DFT results

Sc10Ag8SnSi [I4/mmm]
functional: r2SCAN+SOC
remark: doubtful: it includes the strain energy of another functional's geometry
energy of mixing ΔE_mix (reference states: Sc₅Ag₄Si and Sc₅Ag₄Sn, both in space group P4/mmm): 11.64 meV per atom